Calculated properties

Calculations on N_O near the a-HfO2/a-In3GaZn2O8 interface (site with 1 Ga, 1 Hf and 1 Zn neighbors in amorphous In3GaZn2O8, 0.5 Å away from interface 1) with TASK (remark: one site in one model; the glass itself may hold the carrier; includes a wider rearrangement of the stack; not converged with the cell's size; the same calculation in HSE06 missed its lab check) yield a transition level above valence band of amorphous In3GaZn2O8 (+5/0) of 0.70 eV.